CaSnSe2 in P4/mmm by HSE → theoretical band gap 0.00 eV